Simulation summary

wurtzite AlN with Ca on 4.17% of the cation sites and Ta on 2.08% of the cation sites, stress-free, one quasi-random Al45Ca2TaN48 cell, single domain
functional: LDA
remark: not checked against measurements
piezoelectric constant e33: 1.76 C m⁻²
piezoelectric constant e31: -0.67 C m⁻²
piezoelectric constant e15: -0.37 C m⁻²
piezoelectric modulus e31,f of a laterally clamped film: -1.31 C m⁻²

polar o-HfO2 with 6.25% of the cations replaced by Y and 1.56% of the O sites left vacant as compensation, (001)-oriented film, ε = +1% (biaxial), one Hf30Y2O63 special quasirandom structure, monodomain, x1 along the long cell axis, x3 along P referenced to fluorite
functional: LDA
remark: not checked against measurements
piezoelectric constant e33: -1.64 C m⁻²
piezoelectric constant e31: -1.43 C m⁻²
piezoelectric constant e32: -1.35 C m⁻²
piezoelectric constant e15: -0.23 C m⁻²
piezoelectric constant e24: 0.61 C m⁻²

polar o-ZrO2 with 6.25% of the cations replaced by La and 1.56% of the O sites left vacant as compensation, (111)-oriented film, ε = 0% (biaxial), one Zr30La2O63 special quasirandom structure, monodomain, x1 along the long cell axis, x3 along P referenced to fluorite
functional: r²SCAN
remark: not checked against measurements
piezoelectric constant e33: -1.43 C m⁻²
piezoelectric constant e31: -1.90 C m⁻²
piezoelectric constant e32: -1.88 C m⁻²
piezoelectric constant e15: -0.37 C m⁻²
piezoelectric constant e24: 0.68 C m⁻²

Gd,Ge-codoped polar orthorhombic (Pca2_1) ZrO2 with Gd on 12.5% and Ge on 6.25% of the cation sites and compensating vacancies on 3.12% of the O sites, zero stress, single Zr26Gd4Ge2O62 SQS, single domain, axis 1 ∥ long axis, axis 3 ∥ P (fluorite reference)
functional: HSE06
remark: not checked against measurements; the polar phase is strongly distorted; functionals disagree widely
piezoelectric constant e33: -0.57 C m⁻²

Ga0.75Sc0.25N (wurtzite), O content 6.25% of anion sites, compensating cation vacancies 2.08% of cation sites, σ = 0, monodomain, single SQS configuration, Ga35Sc12N45O3
functional: HSE06
remark: not checked against measurements
piezoelectric constant e33: 1.47 C m⁻²
piezoelectric constant e31: -0.56 C m⁻²
piezoelectric constant e15: -0.26 C m⁻²
piezoelectric modulus e31,f of a laterally clamped film: -1.22 C m⁻²

wurtzite GaN doped with 16.7% B on the cation sites, σ = 0, monodomain, single SQS configuration, Ga40B8N48
functional: HSE06
remark: not checked against measurements; functionals disagree widely
piezoelectric constant e33: 0.17 C m⁻²

ZrO2:C (Pca2₁, C on 6.25% of cation sites), zero stress, single Zr30C2O64 SQS, single domain, axis 1 ∥ long axis, axis 3 ∥ P (fluorite reference)
functional: HSE06
remark: not checked against measurements
piezoelectric constant e33: -0.71 C m⁻²
piezoelectric constant e31: -1.66 C m⁻²
piezoelectric constant e32: -1.35 C m⁻²
piezoelectric constant e15: -0.28 C m⁻²
piezoelectric constant e24: 0.47 C m⁻²

wurtzite AlN doped with 33.3% Gd on the cation sites, (0001) film, εxx = εyy = +3%, single SQS cell (Al32Gd16N48), single ferroelectric domain
functional: r²SCAN
remark: not checked against measurements
piezoelectric constant e33: 2.24 C m⁻²
piezoelectric constant e31: -0.55 C m⁻²
piezoelectric constant e15: -0.23 C m⁻²
piezoelectric modulus e31,f of a laterally clamped film: -1.68 C m⁻²

polar orthorhombic ZrO2 (S.G. 29, Pca21), 3.12% O site vacancies, uncompensated, (111) layer strained -2% along both in-plane axes, Zr32O62 cell, single ferroelectric domain, long axis labeled 1, polarized along axis 3 relative to the fluorite structure
functional: r2SCAN+rVV10
remark: not checked against measurements
piezoelectric constant e33: -2.70 C m⁻²
piezoelectric constant e31: -1.20 C m⁻²
piezoelectric constant e32: -2.04 C m⁻²
piezoelectric constant e15: -0.13 C m⁻²
piezoelectric constant e24: 0.73 C m⁻²

polar o-Hf0.5Zr0.5O2 with 12.5% of the cations replaced by La and 3.12% of the O sites left vacant as compensation, (001)-oriented film, ε = +2% (biaxial), one Hf14Zr14La4O62 special quasirandom structure, monodomain, x1 along the long cell axis, x3 along P referenced to fluorite
functional: r²SCAN
remark: not checked against measurements; the polar phase is strongly distorted
piezoelectric constant e33: -1.32 C m⁻²
piezoelectric constant e31: -2.31 C m⁻²
piezoelectric constant e32: -2.00 C m⁻²
piezoelectric constant e15: -0.15 C m⁻²
piezoelectric constant e24: 0.34 C m⁻²

polar o-Hf0.5Zr0.5O2 with 3.12% of the cations replaced by Mg and 1.56% of the O sites left vacant as compensation, (001)-oriented film, ε = -2% (biaxial), one Zr16Hf15MgO63 special quasirandom structure, monodomain, x1 along the long cell axis, x3 along P referenced to fluorite
functional: LDA
remark: not checked against measurements; functionals disagree widely
piezoelectric constant e33: -0.81 C m⁻²

Hf0.5Zr0.5O2:Ce (Pca2₁, Ce on 12.5% of cation sites), (111)-oriented film, ε = 0% (biaxial), one Hf14Zr14Ce4O64 special quasirandom structure, monodomain, x1 along the long cell axis, x3 along P referenced to fluorite
functional: LDA
remark: not checked against measurements
piezoelectric constant e33: -1.60 C m⁻²
piezoelectric constant e31: -0.95 C m⁻²
piezoelectric constant e32: -1.32 C m⁻²
piezoelectric constant e15: -0.05 C m⁻²
piezoelectric constant e24: 0.76 C m⁻²

polar orthorhombic (Pca21) Hf0.5Zr0.5O2 with La on 6.25% of the cation sites and compensating vacancies on 1.56% of the O sites, (001) film at -2% biaxial strain, one quasi-random Hf15Zr15La2O63 cell, single domain, axis 1 the long one and 3 along the polarization as counted from fluorite
functional: PBEsol
remark: not checked against measurements; functionals disagree widely
piezoelectric constant e33: -0.92 C m⁻²

polar orthorhombic (Pca21) ZrO2 with Al on 6.25% of the cation sites and compensating vacancies on 1.56% of the O sites, (001) film at 0% biaxial strain, one quasi-random Zr30Al2O63 cell, single domain, axis 1 the long one and 3 along the polarization as counted from fluorite
functional: LDA
remark: not checked against measurements
piezoelectric constant e33: -1.50 C m⁻²
piezoelectric constant e31: -0.88 C m⁻²
piezoelectric constant e32: -1.73 C m⁻²
piezoelectric constant e15: -0.17 C m⁻²
piezoelectric constant e24: 1.04 C m⁻²

wurtzite GaN with 2.08% Mg on the cation sublattice and 2.08% O on the anion sublattice, σ = 0, monodomain, single SQS configuration, Ga47MgN47O
functional: r2SCAN+rVV10
remark: not checked against measurements
piezoelectric constant e33: 0.81 C m⁻²
piezoelectric constant e31: -0.45 C m⁻²
piezoelectric constant e15: -0.32 C m⁻²
piezoelectric modulus e31,f of a laterally clamped film: -0.65 C m⁻²

polar orthorhombic (Pca21) Hf0.5Zr0.5O2 with Y on 12.5% of the cation sites, Ce on 6.25% of the cation sites and compensating vacancies on 3.12% of the O sites, stress-free, one quasi-random Hf13Zr13Y4Ce2O62 cell, single domain, axis 1 the long one and 3 along the polarization as counted from fluorite
functional: PBEsol
remark: not checked against measurements; the polar phase is strongly distorted; a more distorted form of the stress-free polar phase is lower; functionals disagree widely
piezoelectric constant e33: -0.37 C m⁻²